Computed values

* CH<sub>3</sub>CH(CH<sub>3</sub>)CH<sub>2</sub>CH(CH<sub>3</sub>)CH<sub>3</sub> adsorbate on Ru(10-11): detailed balance with unit sticking on optB88-vdW//rev-vdW-DF2 (remark: the same calculation in rev-vdW-DF2 missed its lab check on binding energies) log₁₀ of the desorption rate coefficient in s⁻¹ at 200 °C 7.4, log₁₀ of the desorption rate coefficient in s⁻¹ at 300 °C 9.0, log₁₀ of the desorption rate coefficient in s⁻¹ at 400 °C 10.1
* Al/Rh-terminated RhAl(110) with adsorbed RhCl(CO)<sub>2</sub>: detailed balance with unit sticking on r2SCAN+rVV10//rev-vdW-DF2 (remark: the same calculation in rev-vdW-DF2 missed its lab check on binding energies; some starts fell apart, so it may be short-lived) log₁₀ of the desorption rate coefficient in s⁻¹ at 200 °C -20.5, log₁₀ of the desorption rate coefficient in s⁻¹ at 300 °C -13.8, log₁₀ of the desorption rate coefficient in s⁻¹ at 400 °C -9.1
* Al(C2H5)3 adsorbed on Al-terminated θ-CuAl2(001): detailed balance with unit sticking on optB88-vdW//rev-vdW-DF2 (remark: the same calculation in rev-vdW-DF2 missed its lab check on binding energies) log₁₀ of the desorption rate coefficient in s⁻¹ at 200 °C 4.8, log₁₀ of the desorption rate coefficient in s⁻¹ at 300 °C 7.1, log₁₀ of the desorption rate coefficient in s⁻¹ at 400 °C 8.6
* C<sub>2</sub>H<sub>2</sub> on Si-terminated tetragonal WSi<sub>2</sub>(112): detailed balance with unit sticking on rev-vdW-DF2 (remark: this method missed its lab check on binding energies) log₁₀ of the desorption rate coefficient in s⁻¹ at 200 °C -6.2, log₁₀ of the desorption rate coefficient in s⁻¹ at 300 °C -2.1, log₁₀ of the desorption rate coefficient in s⁻¹ at 400 °C 0.8